Relaxed structures from a DFT study of the reaction Si-H* + InMe2(dmp) → Si-InMe(dmp)* + CH4 (ligand exchange on a hydrogen-ended surface; dmp = 3-dimethylaminopropyl) on Si(100)-(2×1), with one H on each dimer atom

They can include metastable forms, forms that only their symmetry keeps from distorting, and reference structures, such as a clean host or a free molecule. Many lattices were held, and may come from another functional. Learned potentials proposed many of the starting structures, and made any amorphous part.

A slab (6 C, 38 H, 1 In, 1 N and 56 Si atoms), relaxed in r2SCAN+rVV10 with the first 32 atoms held:
102
Lattice="10.8715 0 0 0 10.8715 0 0 0 30" pbc="T T F"
H 0.806 0.806 6.006
H 6.239 0.804 6
H 1.912 1.912 6.006
H 7.35 1.914 6
H 3.524 3.524 6.006
H 8.957 3.522 6
H 4.63 4.63 6.006
H 10.068 4.632 6
H 0.804 6.239 6
H 6.242 6.242 6.006
H 7.348 7.348 6.006
H 1.914 7.35 6
H 3.522 8.957 6
H 8.959 8.959 6.006
H 4.632 10.068 6
H 10.066 10.066 6.006
Si 0 0 6.928
Si 5.436 0 6.928
Si 2.718 2.718 6.928
Si 8.154 2.718 6.928
Si 0 5.436 6.928
Si 5.436 5.436 6.928
Si 2.718 8.154 6.928
Si 8.154 8.154 6.928
Si 4.077 1.359 8.287
Si 9.513 1.359 8.287
Si 1.359 4.077 8.287
Si 6.795 4.077 8.287
Si 4.077 6.795 8.287
Si 9.513 6.795 8.287
Si 1.359 9.513 8.287
Si 6.795 9.513 8.287
Si 8.129 0.024 9.643
Si 5.459 2.694 9.641
Si 10.85 2.743 9.644
Si 8.179 5.41 9.642
Si 2.694 5.459 9.644
Si 0.022 8.131 9.64
Si 5.413 8.177 9.644
Si 2.743 10.848 9.642
Si 1.363 1.36 10.915
Si 4.077 4.073 10.915
Si 6.798 6.791 10.913
Si 9.512 9.512 10.912
Si 6.793 1.362 11.084
Si 9.512 4.077 11.088
Si 1.356 6.796 11.081
Si 4.077 9.514 11.086
Si 10.866 0.007 12.221
Si 2.721 2.716 12.235
Si 5.437 5.432 12.226
Si 8.153 8.153 12.225
Si 8.157 2.713 12.488
Si 10.87 5.442 12.487
Si 2.709 8.157 12.482
Si 5.441 10.87 12.487
Si 9.576 1.257 13.722
Si 4.003 1.432 13.733
Si 1.434 4.001 13.721
Si 6.72 4.154 13.724
Si 4.148 6.716 13.71
Si 9.435 6.886 13.729
Si 6.899 9.449 13.715
Si 1.27 9.598 13.715
Si 2.197 0.512 14.936
Si 0.493 2.211 14.927
Si 4.93 3.229 14.943
Si 3.225 4.931 14.938
Si 7.639 5.954 14.936
Si 5.938 7.659 14.909
Si 10.342 8.697 14.94
Si 8.622 10.399 15.021
H 2.549 0.13 16.337
H 0.134 2.591 16.326
H 5.316 2.86 16.341
H 2.852 5.314 16.334
H 8.004 5.59 16.341
H 5.543 8.025 16.304
H 10.784 8.285 16.31
H 4.922 10.643 16.947
In 7.632 0.471 17.235
H 8.47 3.083 17.394
H 7.393 8.135 17.748
C 5.546 0.047 17.8
H 9.147 8.313 17.864
C 8.545 2.254 18.103
H 5.138 0.976 18.213
H 9.603 2.105 18.332
C 8.213 8.378 18.424
H 5.502 8.83 18.381
C 5.565 9.814 18.859
H 8.016 2.539 19.018
N 8.057 9.739 18.955
H 8.233 7.641 19.242
H 10.126 10.034 19.154
H 4.693 9.87 19.525
C 6.809 9.864 19.741
C 9.224 10.091 19.769
H 9.118 0.24 20.141
H 6.854 10.833 20.252
H 6.787 9.08 20.516
H 9.334 9.404 20.621

A slab (6 C, 38 H, 1 In, 1 N and 56 Si atoms), relaxed in r2SCAN+rVV10 with the first 32 atoms held:
102
Lattice="10.8715 0 0 0 10.8715 0 0 0 30" pbc="T T F"
H 0.806 0.806 6.006
H 6.239 0.804 6
H 1.912 1.912 6.006
H 7.35 1.914 6
H 3.524 3.524 6.006
H 8.957 3.522 6
H 4.63 4.63 6.006
H 10.068 4.632 6
H 0.804 6.239 6
H 6.242 6.242 6.006
H 7.348 7.348 6.006
H 1.914 7.35 6
H 3.522 8.957 6
H 8.959 8.959 6.006
H 4.632 10.068 6
H 10.066 10.066 6.006
Si 0 0 6.928
Si 5.436 0 6.928
Si 2.718 2.718 6.928
Si 8.154 2.718 6.928
Si 0 5.436 6.928
Si 5.436 5.436 6.928
Si 2.718 8.154 6.928
Si 8.154 8.154 6.928
Si 4.077 1.359 8.287
Si 9.513 1.359 8.287
Si 1.359 4.077 8.287
Si 6.795 4.077 8.287
Si 4.077 6.795 8.287
Si 9.513 6.795 8.287
Si 1.359 9.513 8.287
Si 6.795 9.513 8.287
Si 8.131 0.024 9.643
Si 5.463 2.692 9.64
Si 10.848 2.741 9.643
Si 8.177 5.411 9.644
Si 2.694 5.461 9.641
Si 0.021 8.134 9.641
Si 5.413 8.176 9.643
Si 2.743 10.847 9.644
Si 1.355 1.355 10.915
Si 4.08 4.076 10.905
Si 6.797 6.796 10.916
Si 9.51 9.512 10.918
Si 6.796 1.359 11.085
Si 9.51 4.072 11.085
Si 1.357 6.8 11.079
Si 4.081 9.513 11.087
Si 10.863 0.002 12.235
Si 2.721 2.718 12.214
Si 5.438 5.43 12.223
Si 8.147 8.16 12.234
Si 8.157 2.709 12.493
Si 10.866 5.443 12.475
Si 2.713 8.157 12.482
Si 5.449 10.865 12.489
Si 9.572 1.255 13.74
Si 4.003 1.437 13.706
Si 1.44 4.01 13.698
Si 6.719 4.152 13.723
Si 4.155 6.719 13.706
Si 9.43 6.877 13.72
Si 6.902 9.453 13.744
Si 1.27 9.588 13.726
Si 2.211 0.516 14.92
Si 0.506 2.222 14.902
Si 4.919 3.228 14.927
Si 3.224 4.934 14.924
Si 7.639 5.948 14.937
Si 5.938 7.652 14.922
Si 10.336 8.676 14.94
Si 8.637 10.396 15.061
H 2.597 0.153 16.32
H 0.154 2.628 16.298
H 5.272 2.85 16.326
H 2.844 5.308 16.32
H 8.014 5.576 16.336
H 5.532 7.997 16.314
H 10.754 8.234 16.307
H 0.266 0.436 17.339
H 7.857 2.894 17.291
In 7.799 0.125 17.47
C 7.522 2.218 18.084
H 0.117 9.726 18.128
H 5.703 9.372 18.184
H 10.241 2.291 18.312
H 6.47 2.438 18.276
C 0.132 10.804 18.298
H 7.188 8.439 18.381
C 6.734 9.419 18.543
H 0.986 0.179 18.946
N 9.739 0.358 18.906
C 9.763 1.817 19.175
C 8.366 2.4 19.344
H 8.486 3.461 19.609
H 6.712 9.628 19.615
H 9.416 9.416 19.918
H 10.398 2.01 20.054
C 9.519 10.477 20.147
H 7.871 1.934 20.206
H 8.603 10.812 20.634
H 10.363 10.618 20.838
